First-principles data

compound & space group & method & lowest optical phonon at the zone centre (negative if imaginary) [cm⁻¹] \\
\hline
GeInO$_3$ & P$\bar{3}$1m & SevenNet-0 (machine-learned potential) & 72.98 \\
FePd$_3$ intermetallic & I4/mmm & GGA-PBEsol & 146.0 \\
Nb7Mo & I4/mmm & MACE-MPA-0 (machine-learned potential) & 117.4 \\
Ag$_2$GeHgSSe$_3$ & Cm & PET-MAD-S 1.6+D3(BJ) (machine-learned potential) & 20.55 \\
CMo$_2$N$_2$Ta & P$\bar{6}$m2 & SevenNet-0 (machine-learned potential) & 70.01 \\
ScRuCoP2 & I-4m2 & GGA-PBEsol & 144.5 \\
CoGa$_2$Al$_6$ intermetallic & Immm & GGA-PBEsol & 84.90 \\
Pd8Al & I4/mmm & MEAM (force field) & 96.06 \\
cesium rubidium cadmium phosphide CsRbCd$_2$P$_2$ & P$\bar{3}$m1 & LDA & 48.36 \\
HfTiBi intermetallic & Pnma & PET-OMAD-S (machine-learned potential) & 56.83 \\
calcium lanthanum tantalum oxide Ca$_2$LaTaO$_6$ & C2/m & GGA-PBEsol & -38.71 \\
francium copper fluoride FrCuF$_3$ & I4/mcm & PET-MAD-S 1.6 (machine-learned potential) & 52.20 \\
Ta2Mn3Si & P63/mmc & PET-OMat-S (machine-learned potential) & 75.46 \\
zirconium titanium selenide Zr$_2$TiSe$_6$ & P$\bar{3}$1m & rVV10 & 60.98 \\
platinum tin vanadium selenide PtSnV$_2$Se$_8$ & C2/m & rVV10 & -83.31 \\
VCr$_2$Pt$_8$ intermetallic & Immm & GGA-PBEsol & 64.45 \\
Mg$_3$HfPd$_4$ intermetallic & P4/mmm & PET-OMat-S (machine-learned potential) & 55.83 \\
lithium barium silver phosphide LiBa$_2$AgP$_2$ & P$\bar{6}$m2 & SevenNet-0+D3(BJ) (machine-learned potential) & 58.20 \\
VWMoRu intermetallic & F$\bar{4}$3m & GGA-PBEsol & 134.7 \\
Zr$_2$CoGa$_3$ intermetallic & P6$_3$/mmc & MACE-MPA-0 (machine-learned potential) & 88.55 \\
Hf$_3$S$_3$Se$_5$Ti & Pm & rVV10 & -142.3 \\
Cd2Zn2S3Te & R3m & Stillinger-Weber (force field) & 48.90 \\
Co$_5$Ni intermetallic & P$\bar{6}$2m & MEAM (force field) & 158.5 \\
MgPdAu$_6$ intermetallic & Fmmm & GGA-PBEsol & 60.20 \\
Fe$_4$RhPd$_4$ intermetallic & I4/mmm & PET-OMat-S (machine-learned potential) & 89.14 \\
AlB$_2$GaP$_4$ & Cm & GGA-PBEsol & 95.68 \\
AsBi$_3$Se$_2$ & C2/c & GGA-PBEsol & 30.20 \\
AlAs$_2$In$_2$Sb & Cm & PET-OMAD-S (machine-learned potential) & 46.85 \\
mercury zinc sulfide HgZn$_2$S$_3$ & R3m & Stillinger-Weber (force field) & 56.34 \\
Ti2Pt2Pd & P4/mbm & MACE-MPA-0 (machine-learned potential) & 60.42 \\
CaMgAgGa intermetallic & F$\bar{4}$3m & PET-OMAD-S (machine-learned potential) & 81.91 \\
BaAuSn intermetallic & Imm2 & PET-OMat-S (machine-learned potential) & 40.98 \\